Computed values

Task: estimate the r²SCAN+rVV10 result for Cs2InAlSe4 (#5).
Answer: electron mass 3° off the ab-plane normal 0.30 m_0, electron m* at 3° relative to the a axis 0.37 m_0 and electron effective mass along [010] 0.46 m_0

Task: estimate the r²SCAN+rVV10 result for C6H14Mn2N2O10P2 (#14).
Answer: electron effective mass along a 3.9 m_0

Task: estimate the r²SCAN+U result for MoO(PO4) (P-1).
Answer: electron effective mass m* along a direction tilted 5° from the reciprocal axis b* 1.2 m_0 and electron m* at 5° relative to the a axis 1.4 m_0

Task: estimate the r²SCAN+rVV10 result for CsBaVS4 (Pnma).
Answer: electron effective mass along [010] 2.1 m_0, electron effective mass along a 5.7 m_0 and electron effective mass along c 6.0 m_0

Task: estimate the DFT-r2SCAN result for Cs2KPu3O12 (R-3m).
Answer: me* in the ab plane 1.5 m_0

Task: estimate the DFT-r2SCAN result for Ca2Ga2O5 (#46).
Answer: electron effective mass along a 0.32 m_0, electron effective mass along c 0.34 m_0 and electron effective mass along [010] 0.36 m_0

Task: estimate the r²SCAN+U+rVV10 result for Tl3AgMn2Cl8 (P-3m1).
Answer: me* in the ab plane 1.7 m_0 and electron effective mass along c 0.86 m_0

Q: What does r²SCAN+rVV10 give for C13H10N4S (#15)?
A: The electron effective mass along [010] is 2.5 m_0, the electron effective mass me* at 24° to [101] is 2.7 m_0 and the electron effective mass me* at 16° to [10−1] is 8.6 m_0.